NaLaZr2O6 (sodium lanthanum zirconium oxide) (space group Pmma), Pmma order with 67% unlike pairs; SevenNet-0+D3(BJ) (machine-learned potential); highest zone-centre vibration of the computed cell: 772.1 cm⁻¹; energy relative to the Imm2 order: -5.338 meV/atom
HfWO5 (space group Pmn21); PET-OMAD-S (machine-learned potential); highest zone-centre vibration of the computed cell: 958.1 cm⁻¹
KNaFeF4 (potassium sodium iron fluoride) (space group Amm2); SevenNet-l3i5 (machine-learned potential); highest zone-centre vibration of the computed cell: 475.7 cm⁻¹
galena (PbS) (space group Fm-3m); PBEsol; highest zone-centre vibration of the computed cell: 232.9 cm⁻¹
B2 MnZn (space group Pm-3m), +1.6% biaxial strain in the (001) plane, other dimensions held; MACE-MPA-0 (machine-learned potential); highest zone-centre vibration of the computed cell: 208.9 cm⁻¹; energy relative to the unstrained cell: 4.338 meV/atom; mean in-plane stress, positive in tension: 3.049 GPa
NiO (nickel oxide) (space group R-3m), +3.6% shear strain between [11-20] and [1-100]; PBE; highest zone-centre vibration of the computed cell: 429.6 cm⁻¹; largest spin moment on one atom: 1.348 μB; energy relative to the unstrained cell: 2.818 meV/atom; shear stress: 2.741 GPa [measured: unstrained NiO (rhombohedral, R-3m): ordered moment = 2 μB (for Ni, neutron diffraction)]
BaPbZrNbO6 (space group P4/nmm); MACE-MPA-0 (machine-learned potential); highest zone-centre vibration of the computed cell: 661.8 cm⁻¹; energy relative to the F-43m order: 1.771 meV/atom
Ga2TeSe (space group Pbcm); PET-MAD-S 1.6 (machine-learned potential); highest zone-centre vibration of the computed cell: 261.1 cm⁻¹; energy relative to the Fmmm order: 0.694 meV/atom